the aqueous cleavage of the Si-Si bond of Si(OH)3-SiH3 (a cluster model of silicon) by HF, 4 further explicit waters, etchant at 1 mol/L, associative path | DLPNO-CCSD(T)/CBS//B3LYP-D4 plus ωB97M-V/SMD solvation (remark: this method missed its lab check) | Gibbs energy of activation at 25 °C taken as the largest increase from the reactants or any preceding minimum 76.7 kJ/mol | per-bond log10 TST rate (rate in s⁻¹) for 1 M etchant at T = 25 °C -0.6
aqueous-phase OH⁻ attack cleaving the B–O linkage of a B(OH)$_{2}$-OSi(OH)$_{3}$ cluster representing borosilicate glass, explicit solvation by 3 further H2O, 1 mol dm⁻³ etchant, by an associative mechanism | r2SCAN-D4/SMD//B3LYP-D4 (remark: this method missed its lab check) | Gibbs energy of activation at 25 °C taken as the largest increase from the reactants or any preceding minimum 41.6 kJ/mol | per-bond log10 TST rate (rate in s⁻¹) for 1 M etchant at T = 25 °C 5.5
aqueous cleavage of the Si-O bond of Si(CH3)(OH)2-OSiH3 (a cluster model of a low-k organosilicate) by HO2⁻ (keeping its O-O bond), explicit solvation by 3 further H2O, 1 mol dm⁻³ etchant, by an associative mechanism | ωB97M-V/SMD//B3LYP-D4 (remark: this method missed its lab check) | Gibbs energy of activation at 25 °C taken as the largest increase from the reactants or any preceding minimum 59.8 kJ/mol | per-bond log10 TST rate (rate in s⁻¹) for 1 M etchant at T = 25 °C 2.3 | Eyring log(k$_{2}$/M⁻¹ s⁻¹) per bond at 25 °C and infinite dilution 3.9
aqueous oxidation of the Si-C bond of Si(OH)3-CH3 (a cluster model of a low-k organosilicate) by H2O2 with F⁻, nonconcerted oxidation, 3 additional explicit H₂O, 1 M preformed etchant complex | LC-ωPBE-D3(BJ)/SMD//B3LYP-D4 (remark: this method missed its lab check) | Gibbs energy of activation at 25 °C taken as the largest increase from the reactants or any preceding minimum 192.0 kJ/mol | log10 of the pseudo-first-order Eyring rate constant per bond in s⁻¹ at 25 °C and 1 mol/L preassociated etchant -20.8
Si-O acid hydrolysis step in PSG wet etching by aqueous H$_{3}$O⁺ (cluster model Si(OH)$_{3}$-OPO(OH)$_{2}$), explicit solvation by 3 further H2O, 1 mol dm⁻³ etchant, by an associative mechanism | r2SCAN-D4/SMD//B3LYP-D4 (remark: this method missed its lab check; probably too high, as the hydronium must stay beside the bond) | Gibbs energy of activation at 25 °C taken as the largest increase from the reactants or any preceding minimum 46.6 kJ/mol | per-bond log10 TST rate (rate in s⁻¹) for 1 M etchant at T = 25 °C 4.6
aqueous cleavage of the As-O bond of As(OH)2-OAs(OH)2 (a cluster model of the native oxide of a III-V compound of As) by HF, 1 M etchant, 3 more waters treated explicitly, associative channel, distinct from the lowest-lying path found | PBE0-D3(BJ)/SMD//B3LYP-D4 (remark: this method missed its lab check) | Gibbs energy of activation at 25 °C taken as the largest increase from the reactants or any preceding minimum 67.7 kJ/mol
aqueous cleavage of the Si-O bond of SiF3-OSO2OH (a cluster model of SiO2 in sulfuric acid) by H3PO4, 1 M etchant, 3 more waters treated explicitly, associative channel, distinct from the lowest-lying path found | LC-ωPBE-D3(BJ)/SMD//B3LYP-D4 (remark: this method missed its lab check) | Gibbs energy of activation at 25 °C taken as the largest increase from the reactants or any preceding minimum 40.6 kJ/mol
the aqueous cleavage of the Ge-Ge bond of GeH2(GeH3)-GeH3 (a cluster model of germanium) by water (helped by HF), 3 further explicit waters, etchant at 1 mol/L, direct path with no adduct | r2SCAN-D4/SMD//B3LYP-D4 (remark: this method missed its lab check; ωB97M-V's barriers for Ge and SiGe are far above those from measured etch rates) | Gibbs energy of activation at 25 °C taken as the largest increase from the reactants or any preceding minimum 164.6 kJ/mol | per-bond log10 TST rate (rate in s⁻¹) for 1 M etchant at T = 25 °C -16.1